hexagonal zinc telluride (ZnTe) (P6_3mc, No. 186), neutral Zn-on-Te antisite (Zn_Te) (site 1 of 2), 32-atom supercell, Te-rich conditions by r²SCAN (remark: doubtful: it includes the strain energy of another functional's geometry) => E_form 4.71 eV